Crystal	Space group	Case	Functional	Remark	Result
wurtzite AlN	P63mc	Sc(Al)-H(i), total magnetization (μB): 0 for q = +1, 1 for q = 0, metastable minimum for q = 0	HSE06	one charge is never the lowest (negative U)	transition level above valence band (+1/0) 4.81 eV; transition level below conduction band (+1/0) 0.78 eV
diamond cubic Si	-	Pt(Si)-Se(Si), charge 0, spin 1, about C3v symmetry, nucleus: Se with 3 Si at 2.42 Å and 1 Pt at 2.50 Å, part of the defect, 2.5 Å from the atom with the most spin	PBEsol on HSE06 geometries	the ground state is unsure; a mean over unlike nuclei or directions; not a gapped ground state in this method; sensitive to the k-mesh; rough, as it's sensitive to the k-mesh; the isotropic part lacks core polarization; in a test radical the isotropic part was over 25% off the all-electron value	isotropic ⁷⁷Se hyperfine coupling a 406 MHz; axial ⁷⁷Se hyperfine coupling b (A∥ = a + 2b) 1.30 MHz
ZrSiO4	I41/amd	point defect V(O), total spin moment of 0 μB in the 0 charge state and 1 μB in the -1 charge state	DD-r²SCAN	-	transition level above valence band (0/-1) 6.53 eV; transition level below conduction band (0/-1) 1.15 eV
the reaction N2H4* → 2 NH2* on Rh(111) precovered with 2.5 Me-amd per nm²	-	1.57 nm² cell, Me-amd: N,N'-dimethylacetamidinate	RPBE//rev-vdW-DF2	-	activation barrier from the adsorbed reactant 0.81 eV; reverse activation barrier from the separately adsorbed products 2.03 eV
amorphous In-Ga-Zn oxide (In:Ga:Zn = 1:4:1)	-	O atom (bonded to 1 In and 2 Ga; 2.78 Å from the defect) at interstitial H (charge -1; as H on metal; nearest metals Ga at 1.7 Å, Zn at 1.9 Å, Zn at 2.6 Å, Ga at 3.1 Å and Ga at 3.3 Å)	LAK on r²SCAN geometries	such values missed their lab check; a learned potential made the glass; usually not the lowest form at this charge	quadrupole coupling C_Q of ¹⁷O 4.85 MHz
amorphous HfOF2 model	-	reaction Hf* + 4 F* + TMEDA(g) → Hf vacancy + HfF4(TMEDA)(g) (TMEDA = tetramethylethylenediamine) at a top Hf atom (originally bonded to 6 F), A = 1.39 nm² per surface cell	ωB97M-V//r²SCAN+rVV10	not checked against measurements; one site of one small amorphous model	overall reaction energy per atom removed 0.86 eV
bilayer of a-Al2O3 on top of a-InGaZnO4	-	Al atom (bonded to 4 O at 1.77 to 1.96 Å and 1 F at 1.78 Å; bonded to the added F; 3.3 Å into the amorphous Al2O3 from the other interface) at an O vacancy with added 2 F (charge 0; 5.6 Å into the amorphous Al2O3 from the interface) in a stack	r²SCAN ΔSCF on HSE06 geometries	atoms' shifts narrowly missed their lab check; one small model of the interface; the frozen core made Al's shifts 12% off in test molecules	core-level Al 2p binding-energy shift (relative to the same atom without the defect) 0.49 eV
ordered Hf0.5Zr0.5O2	Pc	Al(Zr)-Ta(Hf), polar orthorhombic phase, Hf and Zr in alternate (001) planes, charge +1, spin 1/2, about C1 symmetry, nucleus: Zr with 7 O at 2.04 to 2.30 Å, 3.67 Å from the atom with the most spin	HSE06	hardly checked against measurements for such a metal; a lower, rearranged state exists; the isotropic part is numerically unsure by about 3 MHz; the isotropic part lacks core polarization	principal ⁹¹Zr hyperfine value (smallest in size) 2.44 MHz; principal ⁹¹Zr hyperfine value (middle in size) 2.68 MHz; principal ⁹¹Zr hyperfine value (largest in size) 3.01 MHz
hydroxylated α-Al2O3(0001), with 15.3 bridging OH per nm²	-	gain peak (mostly the symmetric C-H stretch of CH3 bonded to O) in the infrared difference spectrum (after less before, reacting groups only, field normal to the surface, 20 cm-1 line width) of the step O-H* + SiPh(OMe)3 → O-SiPh(OMe)2* + MeOH, 1.4 nm² cell	r²SCAN+rVV10	such values missed their lab check in r2SCAN+rVV10; the product may have lower forms	harmonic wavenumber 2991 cm-1
•Ga≡N3 defect near the interface of SiO2 on polar-face Al0.25Ga0.75N	-	0.6 Å into the Al0.25Ga0.75N from interface 1, the metal face, (0001), of Al0.25Ga0.75N against SiO2, total charge 0, reaction: Ga• + H2O → Ga-OH + H	RPBE	one path at one site in one model; the released atom ends up bonded, not free; more than one step, with one saddle converged; the products have a lower arrangement; not checked against measurements	reverse barrier 0.04 eV
a 4-atom Nb cluster on monolayer 1T-HfS2	-	lowest form found, unreacted with the surface	rev-vdW-DF2	the same calculation in r2SCAN+rVV10 missed its lab check; rests on an intact structure that is metastable against reacting with the surface; the program warned about an electronic state	binding energy per atom against free atoms (positive if bound) 5.54 eV
monoclinic ZrO2	P21/c	N(O)-Sr(Zr), charge +2, spin 1/2, on the O site with 3 Zr at a mean 2.09 Å, about C1 symmetry, nucleus: O with 4 Zr at 2.13 to 2.28 Å, 2.55 Å from the atom with the most spin	r²SCAN on HSE06 geometries	-	quadrupole coupling eQVzz/h of ¹⁷O -1.08 MHz; net spin on the atom (in its Voronoi cell) 0.020 electrons
Ta	Im-3m	interstitial Pd	r2SCAN	-	Bader charge of Pd -1.48 e; magnetic moment of Pd 0 μB; relaxation volume 23.8 Å³; shortest Pd-Ta distance 2.33 Å
amorphous In-Zn oxide (In:Zn = 1:2)	-	O atom (neighbours Zn at 2.00 Å (which has 4 O), In at 2.13 Å (5 O), In at 2.19 Å (6 O), In at 2.20 Å (5 O)), defect-free, quenched sample 4, 1 eV broadening, energy scale calibrated to ZnO's measured peak	r²SCAN with a full core hole	not checked against measurements; a learned potential made the glass	peak cross-section of the O K-edge absorption (1st of 3 peaks) 1.17 Mb; peak cross-section of the O K-edge absorption (2nd of 3 peaks) 0.68 Mb; peak cross-section of the O K-edge absorption (3rd of 3 peaks) 0.69 Mb
Co atom dissolved interstitially in amorphous AlN	-	averaged over the lowest-energy site in each cell	PBEsol on r²SCAN geometries	not checked against measurements; a learned potential made the glass; an electronic state is unsure; charge or spin leaves the guest in some cells; inside a band	transition level above valence band (+3/+2) -0.40 eV
rutile GeO2	P42/mnm	As on Ge's site, net spin 1 μB at charge 0 and 0 μB at charge -1	r2SCAN	one charge is never the lowest (negative U); one charge would lose its carrier to a band; from an extrapolated curve; such values missed their lab check	relaxation energy (charge -1, from the geometry of charge 0) 0.74 eV; Huang Rhys factor (charge -1, from the geometry of charge 0) 11
adsorbed SiHCl3 on the Ni/Si-terminated (111) surface of NiSi at a cyclopentadienyl precoverage of 1.9 nm⁻²	-	lateral cell area: 1.54 nm²	rev-vdW-DF2	this method missed its lab check on clean surfaces	adsorption energy (negative if bound) -0.49 eV
Al migration in bulk Ru	-	-	PBEsol	the same calculation in r2SCAN missed its lab check	migration barrier of the pair of substitutional Al and a vacancy on Ru sites 2.23 eV
gas-phase ligand-exchange intermediate (reactants ZrF4 + TiCl4, products ZrClF3 + TiCl3F)	-	spin multiplicity 1, containing both the breaking and the forming bonds	ωB97X-D3(BJ)	-	Zr-F distance (bond that the reaction breaks) 2.08 Å; Zr-F Mayer bond order (bond that the reaction breaks) 0.42; Ti-Cl distance (bond that the reaction breaks) 2.26 Å; Ti-Cl Mayer bond order (bond that the reaction breaks) 0.95; Zr-Cl distance (bond that the reaction forms) 2.81 Å; Zr-Cl Mayer bond order (bond that the reaction forms) 0.26
amorphous oxide with a metal composition of In:Ga:Zn = 1:3:2	-	O atom (bonded to 3 Ga; 2.24 Å from the defect) at interstitial H (charge -1; as a hydroxyl; nearest metals Zn at 2.7 Å, Ga at 2.7 Å, Ga at 2.9 Å, In at 2.9 Å and Ga at 3.2 Å)	r2SCAN	not checked against measurements; a learned potential made the glass; metals trap two of the electrons, and in HSE06 such forms are almost never as stable as charge +1; without the cell's charged background, about 0.2 eV higher per unit of positive charge; with the core hole its sign may differ	initial-state O 1s binding-energy shift (relative to its element's mean in the defect-free film) -0.23 eV; initial-state O 1s binding-energy shift (relative to the same atom without the defect) 0.10 eV
Si at the Σ5 (001) twist GB in bcc W	-	area per solute atom of 1.00 nm²	PBEsol	only its sign in r2SCAN was checked against measurements	Rice-Wang change in the work of separation per solute atom (negative if embrittling) (solute at its most stable site on either fracture surface) -1.31 eV
gallium phosphide (GaP)	F-43m	As substituting for Ga at the P core of a 30° Shockley partial, Burgers vector 1/6⟨112⟩, line along ⟨110⟩, glide plane (111), core structure: glide set, with its core atoms paired along the line, one defect per 15.4 Å of line	HSE06 on r²SCAN geometries	the same calculation in r2SCAN missed its lab check in Si	binding energy to the dislocation (positive if they attract, Fermi level at mid-gap, charge 0 at the core and +1 in the bulk) 1.23 eV; binding energy to the dislocation (positive if they attract, charge 0) 1.30 eV
In–As bond cleavage in In(OH)2(H2O)-AsH2 (a cluster model of InAs) by HF2⁻ in aqueous solution	-	3 additional explicit water molecules, 1 M etchant, pathway in which the metal first binds the incoming group	ωB97M-V/C-PCM//B3LYP-D4	this method missed its lab check; includes the metal's uptake of water; the metal may hold too few waters	Gibbs energy of the first intermediate relative to the separated reactants (with the bond whole and a new group other than water on the metal, 25 °C) -45.7 kJ/mol; Gibbs energy of the third transition state relative to the separated reactants (In-F forms, 25 °C) 55.5 kJ/mol
Mn replacing Si at the Σ = 9 (221)[1-10] symmetrical tilt grain boundary in C1 (fluorite) CoSi2	-	solute coverage 2.36 atoms/nm²	r2SCAN	-	shortest Mn-Si distance 2.44 Å; shortest Mn-Co distance 2.51 Å; Bader charge of the Mn solute 0.54 e; expansion normal to the boundary, relative to the clean one -0.08 Å; magnetic moment of the Mn solute 2.72 μB
Ag diffusion along the coincidence interface of Cu(111) with bcc Ta(110)	-	near-coincidence match 14:10, rotated through 10.2°, Ta layer strained in plane by 3.1% and -2.7%	PBEsol	the same calculation in r2SCAN missed its lab check; an idealized interface	energy of the substitutional Ag above the most stable state of Ag there 0.00 eV; energy of the pair of substitutional Ag and a vacancy on Cu sites above the most stable state of Ag there 0.51 eV
interstitial oxygen near the 4H-SiC(11-20)/SiO2 interface	-	0.6 Å from interface 1 in a-SiO2, bonded to 2 Si for q = +2 and to 2 Si for q = -2	HSE06	one site in one model; a metastable level; its rebonding leaves an atom further out short of a bond; the defect moves or rebonds away from this site; its depth differs with its charge; this method missed its lab check	transition level above valence band of 4H-SiC (0/-1) 2.87 eV; transition level below conduction band of 4H-SiC (0/-1) 0.26 eV; transition level above valence band of amorphous SiO2 (0/-1) 5.27 eV; transition level below conduction band of amorphous SiO2 (0/-1) 2.20 eV
the reaction Si3H8* → SiH3SiH2SiH2* + H* on Si-terminated C54-TiSi2(111) precovered with 15.4 F per nm²	-	1.36 nm² cell	r²SCAN+rVV10//rev-vdW-DF2	the same calculation in rev-vdW-DF2 missed its lab check on clean surfaces' barriers; the layer has a lower arrangement that the search missed; the surface itself rearranges; counts from the reactant's rearranged layer; may include a further rebuilding of the surface; it binds differently on the clean surface	energy of the transition state less that on the clean surface, both relative to the gas 1.80 eV
(Hf, C)-codoped zb-Al0.67Sc0.33N (Hf on 2.08% of cation sites, C on 2.08% of anion sites)	-	cell and ions relaxed to zero stress, single Al31Sc16HfCN47 SQS cell	r²SCAN+rVV10	-	effective coordination number of Al 4.0; mean bond length of Al 1.915 Å; effective coordination number of Sc 4.0; mean bond length of Sc 2.075 Å; effective coordination number of Hf 4.0; mean bond length of Hf 2.052 Å
bare amorphous InGaZnO4	-	band of the symmetric C-H stretch of CH3 bonded to Al (the lower in wavenumber of 2 such; one mode per cell) at the reacting site before the step AlMe2* → AlMe* + Me* (earlier: AlMe3 monomer dissociates at its bond to Me), A_cell = 1.2 nm²	r²SCAN+rVV10	such values missed their lab check in r2SCAN+rVV10; one small patch, and a learned potential made the glass	harmonic wavenumber 2945 cm-1; anharmonic wavenumber (Morse estimate) 2813 cm-1; harmonic wavenumber with D in place of H 2114 cm-1
gaseous SnCl3(SMe)	-	name: trichloro(methanethiolato)tin	G0W0@ωB97X-D3(BJ)//ωB97X-D3(BJ)	not checked against measurements	binding energy of occupied level 8 (counted from the highest, with levels of like energy grouped) 14.1 eV; binding energy of occupied level 9 (counted from the highest, with levels of like energy grouped) 15.8 eV; binding energy of occupied level 10 (counted from the highest, with levels of like energy grouped) 17.1 eV; binding energy of occupied level 11 (counted from the highest, with levels of like energy grouped) 21.2 eV; binding energy of occupied level 12 (counted from the highest, with levels of like energy grouped) 24.9 eV; binding energy of occupied level 13 (counted from the highest, with levels of like energy grouped) 25.0 eV
amorphous Ga-Zn oxide (Ga:Zn = 5:1)	-	O atom (bonded to 3 Ga at 1.87 to 1.90 Å), defect-free, quenched sample 4	LAK on r²SCAN geometries	such values missed their lab check; a learned potential made the glass	quadrupole coupling C_Q of ¹⁷O 5.90 MHz
Si2H6* → SiH3SiH2* + H* elementary reaction on Si-terminated IrSi ((011) facet, axes b < a < c) with an Cl precoverage of 8.9 per nm²	-	lateral cell area: 1.57 nm²	optB88-vdW//rev-vdW-DF2	the same calculation in rev-vdW-DF2 missed its lab check on clean surfaces' barriers; it binds differently on the clean surface	energy of the transition state less that on the clean surface, both relative to the gas 0.48 eV